Computed values

1. gas-phase ligand exchange between ZrF<sub>4</sub> and SiH<sub>2</sub>Cl<sub>2</sub> to form ZrClF<sub>3</sub> and SiH<sub>2</sub>ClF: ωB97X-D3(BJ) activation entropy ΔS‡ at 298 K and 1 bar for the singlet pathway from isolated reactants -157.1 J/(mol K), change in zero-point energy on going from the free reactants to the singlet transition state 3.9 kJ mol⁻¹
2. gas-phase dissociation RhCp → Rh + Cp: ωB97M-V//ωB97X-D3(BJ) (remark: not checked against measurements; a ground state's spin is unsure; an atom's spin-orbit lowering may be too small) bond dissociation energy at 0 K 3.30 eV
3. amorphous In-Ga-Zn oxide (In:Ga:Zn = 10:1:1), In atom (bonded to 6 O; to 5 O without the defect; 2.58 Å from the defect) at interstitial H (charge +1; as a hydroxyl; nearest metals In at 2.5 Å, In at 2.6 Å, In at 2.6 Å, In at 2.9 Å and In at 3.1 Å): r2SCAN meta-GGA (remark: such values missed their lab check, which had only other elements; a learned potential made the glass) QCC C_Q for In-115 170 MHz, electric field gradient asymmetry parameter 0.49
4. gaseous CoHCl⁺, triplet, rearranged, cation of: chlorohydridocobalt: ωB97X-D3(BJ) zero point energy (ZPE) 0.227 eV
5. polar orthorhombic (Pca21) ZrO2 with Sn on 25% of the cation sites, stress-free, one quasi-random Zr24Sn8O64 cell, uniform polarization reversal through the tetragonal structure: GGA-PBEsol (remark: the same calculation in r2SCAN+rVV10 missed its lab check; real films switch at far lower fields) theoretical intrinsic coercivity from the steepest slope of the polarization-reversal path, forward 12.1 MV/cm, homogeneous-switching coercive field from the path's steepest slope, backward 7.2 MV/cm
6. Mo (molybdenum) (Im-3m), Sb at a substitutional site (Sb<sub>Mo</sub>): GGA-PBEsol (remark: this method missed its lab check) one third of the trace of the isotropic elastic dipole tensor, Tr(P)/3 (positive if the defect expands the lattice) 6.3 eV
7. near-interfacial Si_i defect in a SiO<sub>2</sub>/Si<sub>3</sub>N<sub>4</sub> stack, 6.6 Å into the amorphous Si3N4 from interface 2, bonded to 4 N at charge +4, bonded to 1 H + 2 N + 1 Si at charge -2: HSE06 hybrid DFT (remark: one site in one model; the defect moves or rebonds away from this site) net spin magnetic moment in charge state +2 0.00 μB, distance from the Si atom to its nearest bonded neighbor, N, in the +2 charge state 1.706 Å, IAO charge on the silicon atom (q = +2) 1.51 e
8. wurtzite zinc oxide (P6<sub>3</sub>mc), O vacancy (V<sub>O</sub>), charge 0, atom: Zn with 3 O at 2.00 Å, 1.7 Å from the defect: r2SCAN ΔSCF (remark: such values missed their lab check, which had only other elements) change in zinc 2p binding energy from its perfect-crystal value 0.42 eV, initial-state Zn 2p binding-energy shift with respect to the pristine crystal 1.03 eV, final-state relaxation contribution to the Zn 2p BE shift from the perfect-lattice value -0.61 eV
9. the gas-phase reaction InH2(tBu) → InH + isobutane: CCSD(T)//ωB97M-V (remark: not checked against measurements; the program warned about an electronic state) ΔH‡_298K for a single step 187.3 kJ mol⁻¹
10. thermal ALD of RuSi on Ru/Si-terminated CsCl-type RuSi(110) from Ru(acac)2(CO)2, then SiH3CH3, doses: 10 Pa for 2 s then 100 Pa for 10 s, with 5 s purges, acac: acetylacetonate: a mean-field microkinetic model on optB88-vdW//rev-vdW-DF2 (worse than guessing on published processes) (remark: this model missed its lab check; the model has no sink for the precursor's carbon, so any that stays limits growth; saturation is unsure, as dense layers rebuild the surface; no growth of RuSi, with solid C favoured; that may be false, as this functional puts deposition too far uphill; not yet steady) net areal density of Ru atoms added per cycle at 100 °C 0.00 atoms/nm², net areal density of Si atoms added per cycle at 100 °C 0.011 atoms/nm²
11. WSi<sub>2</sub> (tungsten disilicide) (I4/mmm), Ni on the W site (Ni<sub>W</sub>): r2SCAN meta-GGA (remark: not checked against measurements; may not be converged with the cell's size) heat of solution of nickel (references: bulk Ni and bulk W) 1.96 eV
12. the gas-phase dissociation Ru(CO)4(N2)⁺ → Ru(CO)4⁺ + N2: ωB97M-V//ωB97X-D3(BJ) (remark: not checked against measurements; far from the other functionals) dissociation energy D_0 0.34 eV